Calculated properties

As measured, AlNaO2 (Pna21) has a formation enthalpy of -1135.1 kJ/mol (298 K). Calculations on α-AlNaO$_{2}$ (R$\bar{3}$m, rhombohedral) with PBE yield a ΔH$_{f}$ of -2.50 eV per atom.
With r2SCAN+rVV10, we obtain for Li$_{2}$NaCs$_{2}$I$_{5}$ (C2/m, monoclinic) a ΔH$_{f}$ of -1.57 eV per atom.